ωB97M-V/SMD//B3LYP-D4 predicts that the first intermediate in the aqueous cleavage of the Ge-Ge bond of GeH(GeH3)(OH)-GeH3 (a cluster model of germanium) by OH⁻ with N(CH3)4⁺ (3 further explicit waters, etchant at 1 mol/L, its parts already together, associative path; at this point: adduct) has a WBI of the Ge–Ge bond to the leaving group of 0.95, an IAO net charge q(Ge) of the central atom of 0.57 e and a q_IAO(leaving Ge) of 0.23 e. ωB97M-V/SMD//B3LYP-D4 predicts that the first transition state in the aqueous oxidation of the Ge-Ge bond of Ge(OH)3-GeH3 (a cluster model of germanium) by H2O2 with HF (3 further explicit waters, etchant at 1 mol/L, its parts already together, multistep oxidation; at this point: Ge-O forms, Ge-Ge breaks and 2 H transfers) has a WBI of the Ge–Ge bond to the leaving group of 0.37, an IAO net charge q(Ge) of the central atom of 1.00 e and a q_IAO(leaving Ge) of 0.65 e.